We ran SG4 on a W-for-Nb substitution (WNb) in NbNi₅ (F4̄3m) (1 of 4 replaced) and found that its substitution energy is 1.1 eV.
When a S-for-O substitution (SO) (site 3 of 3) in double perovskite La₂ZnPtO₆ (1 of 24 replaced) is calculated with PBEsol, the substitution energy is 2.9 eV.
When a Pb-for-In substitution (PbIn) (next to 4 P) in In₃Al₃P₅Sb (Pm) (1 of 6 replaced) is calculated with HSE06 (remark: doubtful: it includes the strain energy of another functional's geometry), the substitution energy is 1.8 eV.
We ran PET-OMat-S (machine-learned potential) on a Pd-for-Si substitution (PdSi) in K2NiF4-type Ca₂SiO₄ (1 of 5 replaced) and found that its substitution energy is 7.8 eV.